With PBE+D3, we obtain for an isolated sheet of Sb2SeTe2 (remark: doubtful) an electron affinity χ of 4.56 eV.